When LiNb14O15 (Pmmm, No. 47) is calculated with r2SCAN, the calculated energy band gap is 0.00 eV.

When the (001) surface plane of VO2F (C2/c, No. 15) is calculated with r²SCAN+U+rVV10, the ionization potential (IP) is 8.97 eV.

We ran HSE06 on Ca2CoMnSi2O10 (P-1, No. 2) and found that its formation energy is -2.40 eV atom⁻¹.

We ran r²SCAN+rVV10 on Pb3MgSe4 (R-3m, No. 166) and found that its bulk modulus B is 57 GPa.

We ran r²SCAN+rVV10 on TiGe2O6 (P42/mnm, No. 136) and found that its energy of the next band above the CBM at the same k-point, relative to the CBM is 1.23 eV, its smallest energy separation to the next band among states near the valence band maximum is 0.41 eV, its smallest principal effective mass of holes is 1.43 m0, its hole effective mass in the heaviest direction is 1.99 m0, its depth of the highest opposite-spin valence state below the valence band maximum is 0.00 eV and its splitting between the top two valence bands at the VBM is 0.68 eV.

We ran r2SCAN on TlIn2GaO5 (Pnma) and found that its magnetization M is 0.00 μB per atom.

When the (110) surface plane of PrRhGe2 (Cmcm, No. 63) is calculated with r2SCAN, the WF is 3.28 eV.

When BeThO3 (Pm-3m) is calculated with HSE06, the calculated energy band gap is 3.99 eV.

We ran r2SCAN on the (110) surface of GdNi7O12 (Im-3) and found that its r2SCAN Ead(NH3) is -1.23 eV.

We ran r²SCAN+rVV10 on the (10-17) surface plane of CsSiF5 (R3m, No. 160) and found that its surface formation energy is 0.14 J/m².

We ran HSEsol on AgPb2Nb3O10 (Cm, No. 8) and found that its calculated band gap with SOC is 1.01 eV and its D_calc is 7.31 g/cc.

We ran r2SCAN on α-V2O5 and found that its modulus of rigidity is 35 GPa and its E-modulus is 88 GPa.

We ran r2SCAN on ordered CoGe0.5Si1.5 (R-3m, No. 166) and found that its magnetization M is 0.00 μB per atom.

When TaHS2 (P-62c, No. 190) is calculated with r²SCAN+rVV10, the mean atomic volume is 15.8 A^3/atom.

We ran r2SCAN on the (11-21) surface plane of ScRe3Al8 (P6/mmm, No. 191) and found that its surface formation energy is 1.37 J/m².

We ran r2SCAN on ordered LiHf0.5Ti0.5Al2 (P4/mmm, No. 123) and found that its D_calc is 4.52 g/cc, its energy relative to competing phases is 78 meV/atom, its cohesive energy is 3.86 eV atom⁻¹ and its DOS at the Fermi level is 0.52 per eV per atom.